{"compound": "amorphous InGaZnO4 (cooled at 270 K/ps)", "system": "O atom (neighbours Zn at 1.97 Å (which has 4 O), Zn at 1.97 Å (4 O), Zn at 2.05 Å (4 O), In at 2.20 Å (6 O)), defect-free, quenched sample 4, 1 eV broadening, energy scale calibrated to ZnO's measured peak", "method": "LAK with a full core hole on r²SCAN geometries", "remark": "such values missed their lab check; a learned potential made the glass", "photon energy at which the O K-edge absorption cross section first reaches 0.25 Mb [eV]": 531.89, "centroid energy of the O K-edge absorption spectrum between 528 and 548 eV [eV]": 538.45, "O K-edge XANES peak energy (peak 1 of 3) [eV]": 534.5, "O K-edge absorption peak energy (2nd of 3 peaks) [eV]": 537.0, "O K-edge XANES peak position (peak 3 of 3) [eV]": 546.4}